First-principles data

Formula & Space group & Theory & Remark & Formation energy from the elements [eV/atom] \\
\hline
Al$_{2}$LuYO$_{6}$ & P4/mmm, no. 123 & rev-vdW-DF2 & doubtful: it includes the strain energy of another functional's geometry & -3.41 \\